First-principles data

## Rb4Te3Se in Pm, biaxially strained by -1.5% in the (001) plane
M08-HX results
calculated smallest valence-to-conduction band gap at the same k-point: 3.918 eV

## SeO2 in P42/mbc, +4.5% shear strain between [110] and [001]
BLYP+D3 results
calculated smallest valence-to-conduction band gap at the same k-point: 3.692 eV

## rutile MgF2, biaxially strained by -1% in the (001) plane
r2SCAN+D3(BJ) results
calculated smallest valence-to-conduction band gap at the same k-point: 8.249 eV
lab value: unstrained MgF2 (P42/mnm): band gap = 12.0 eV

## TlMgSbBr6 in P312, 2 GPa
DD-RSH-CAM results
calculated smallest valence-to-conduction band gap at the same k-point: 3.985 eV